Computed values

formula; system; theory; remark; thermodynamic energy threshold E_thr at 0 K [eV]
electron-impact dissociative attachment of SiH3F gas forming SiH2F and H⁻; -; PBE0-D3(BJ)//ωB97X-D3(BJ); not checked against measurements; 3.20
the gas-phase dissociative ionization e⁻ + NbO2Br → NbO2⁺ + Br + 2 e⁻; -; r²SCAN-D4//ωB97X-D3(BJ); not checked against measurements; 12.01
gas-phase dissociative electron attachment e⁻ + RuCpH(CO)2 → RuH(CO)2⁻ + Cp; -; r²SCAN-D4//ωB97X-D3(BJ); not checked against measurements; 2.65
the gas-phase dissociative electron attachment e⁻ + Ru(Me-amd)(CO) → Ru(Me-amd)⁻ + CO; Me-amd: N,N'-dimethylacetamidinato; PBE0-D3(BJ)//ωB97X-D3(BJ); not checked against measurements; 2.23
gas-phase dissociative ionization e⁻ + BMe2Cl → BMe2 + Cl⁺ + 2 e⁻; -; r²SCAN-D4//ωB97X-D3(BJ); not checked against measurements; 18.25
EI fragmentation SiCl2(NH2) + e⁻ → [NH2]⁺ + SiCl2 + 2e⁻ (gas phase); -; ωB97M-V//ωB97X-D3(BJ); not checked against measurements; 13.72
gas-phase dissociative electron attachment e⁻ + SiMe2(CF3) → SiMe2 + CF3⁻; -; CCSD(T)//ωB97X-D3(BJ); not checked against measurements; 0.92
HfCl + Br⁺ + 2e⁻ channel in the electron ionization of gas-phase HfClBr; -; r²SCAN-D4//ωB97X-D3(BJ); "not checked against measurements; includes a large, rough spin-orbit shift"; 16.55
gas-phase dissociative ionization e⁻ + Zn(allyl)2 → Zn(allyl)⁺ + allyl + 2 e⁻; -; B2GP-PLYP-D3(BJ)//ωB97X-D3(BJ); not checked against measurements; 9.22
the gas-phase dissociative ionization e⁻ + InMe2(OPh) → InMe2⁺ + OPh + 2 e⁻; -; r²SCAN-D4//ωB97X-D3(BJ); not checked against measurements; 8.61
gas-phase dissociative electron attachment e⁻ + GeMe3(CH2tBu) → GeMe2(CH2tBu) + CH3⁻; -; PBE0-D3(BJ)//ωB97X-D3(BJ); not checked against measurements; 3.35
gas-phase dissociative ionization e⁻ + SnCl2(OtBu) → SnCl(OtBu)⁺ + Cl + 2 e⁻; -; ωB97M-V//ωB97X-D3(BJ); not checked against measurements; 10.80